DFT results

- Ir4Ni4Pd (I4/mmm): DFT (LDA) (remark: doubtful: it includes the strain energy of another functional's geometry) alloy formation enthalpy from the I4/mmm parent compounds Ir4Ni5 and Ir4Pd5 51.34 meV per atom